Simulation summary

Formula; Symmetry; Case; Theory; Remark; Result
surface step Hf(N(CH₃)₂)3(NH₃)* → Hf(N(CH₃)₂)3* + NH₃*, HfN(100), Hf/N termination; -; -; harmonic transition-state theory on optB88-vdW//rev-vdW-DF2; "the same calculation in rev-vdW-DF2 missed its lab check on barriers; the barrier may be too low, as DFT didn't follow the whole path"; "log10 of the forward rate constant in s⁻¹ at 200 °C 3.2; log10 of the forward rate constant in s⁻¹ at 300 °C 4.9; log10 of the forward rate constant in s⁻¹ at 400 °C 6.0; log10 of the backward rate constant in site⁻¹ s⁻¹ at 300 °C and unit coverages -1.5"
interstitial H near the interface of amorphous La2O3 on amorphous HfO2; -; 0.1 Å into the amorphous La2O3 from interface 1, bonded to 1 O at charge +1, bonded to 1 Hf + 2 La at charge -1, Fermi level at the VBM of amorphous La2O3, against H2 molecules; HISS; "one site in one model; not checked against measurements"; "ΔH_f (q = +1) -3.49 eV; ΔH_f (q = -1) 3.69 eV"
InAs (F-43m) at a substitutional Sc doping level of 2.8×10²⁰ cm⁻³ (In-site dopant fraction x = 1.56%); -; periodic array of neutral dopants, at the undoped r2SCAN+rVV10 lattice, no spin-orbit coupling; r2SCAN; not checked against measurements; "center of the conduction-band Sc d level relative to the valence band edge 1.90 eV; bottom of the Sc d level in the conduction band, measured from the valence band maximum 1.72 eV; upper limit of the conduction-band Sc d level above the valence band maximum (VBM) 2.36 eV; Sc d-level occupancy (level in the CB) 0.0 %; fraction of the conduction-band Sc d level localized on Sc 47 %"
monoclinic HfO2; P21/c; C on O's site next to Mg on Hf's site, charge -1, spin 1/2, on the O site with 3 Hf at a mean 2.08 Å, about C1 symmetry, nucleus: C with 1 O at 1.39 Å, 2 Hf at 2.21 to 2.47 Å and 1 Mg at 2.34 Å, part of the defect and with the most spin; HSE06; this charge is never the stable one; "smallest-magnitude principal value of the ¹³C hyperfine tensor -1.27 MHz; ¹³C hyperfine tensor eigenvalue with the second-largest absolute value 9.34 MHz; largest-magnitude principal value of the ¹³C hyperfine tensor 182 MHz; core-polarization contribution to the ¹³C isotropic hyperfine coupling constant -70.8 MHz"